Calculated properties

LaPdMnGe2 (space group I-4m2); PBEsol; net magnetic moment μ 0.73 μB/atom
Nb2NiGe2 (space group C2/m), (001) surface, 8.2 Å film; vdW-DF3-opt1; vacuum work function 4.27 eV
ordered PtS1.5Se0.5 (space group #12), 2D sheet, number of layers: 2; OFR2; electron affinity χ 4.55 eV
Ti2Pd3In (space group P-3m1), Au substituting for Pd (next to 1 In, 6 Pd and 7 Ti), 1 in 18; BEEF-vdW; DOS near EF (about ±0.4 eV) 1.028 states/eV per atom
Sr2Zn5Sn3 (space group Cmm2), Ca substituting for Sr (next to 4 Sn and 12 Zn), 1 in 6; r²SCAN; lattice constant a 6.298 Å; length of lattice vector b 6.307 Å; cell length c 11.59 Å; mean distance between the dopant and its 16 nearest neighbours 3.478 Å; ΔV/V (per-atom volumes) -0.920 %
Cd2 O1 Rb2 Se2 (space group #2); r²SCAN; cell volume per atom 27.4 Å3/atom
Bi1 Cu1 Pt1 S3 (space group #19), (001)-oriented surface, d_slab = 12.5 Å; vdW-DF2; IP 5.29 eV
As1 Pd4 Sn3 Sr2 (space group #115), Ni_Pd (site 3 of 3), 1 out of 16; r2SCAN+rVV10 (remark: doubtful: it includes the strain energy of another functional's geometry); ΔE_sub 0.59 eV